Calculated properties

crystal, space group, method, "electrons per atom (filled shells, Cu 3d)", "band centre from the valence band top (filled shells, Cu 3d) [eV]", "electrons per atom (filled shells, Ru 4d)", "band centre from the valence band top (filled shells, Ru 4d) [eV]", "electrons per atom (filled shells, O 2p)", "band centre from the valence band top (filled shells, O 2p) [eV]"
BaLaCuRuO6, "I-4, no. 82", r2SCAN+U, 9.2, -3.88, 5.6, -4.26, 5.0, -2.90